Calculated properties

| Crystal | System | Theory | Remark | Net s spin on the atom (in its PAW sphere) [electrons] | Net p spin on the atom (in its PAW sphere) [electrons] | Net d spin on the atom (in its PAW sphere) [electrons] |
|---|---|---|---|---|---|---|
| amorphous InGaZnO4 of low density (5.53 g/cm³) | In atom (neighbours O at 2.07, 2.08, 2.16 and 2.17 Å; nearest metal Zn at 3.09 Å; 1.92 Å from the defect) at an O vacancy (charge +1; the missing O was bonded to 2 In and 1 Ga; nearest metals Ga at 1.9 Å, In at 1.9 Å, In at 2.5 Å, Zn at 3.2 Å and In at 3.5 Å) | LAK on r2SCAN geometries | a learned potential made the glass; this form is never the stable one in HSE06 | 0.030 | 0.048 | 0.013 |